Calculated properties

Within DFT-r2SCAN, a neutral H vacancy in monoclinic NaOH (P21/m) (24-atom cell) is found to have a mean outward shift of the defect site's first shell of neighbours of -0.118 Å and a largest shift of a host atom of 0.387 Å.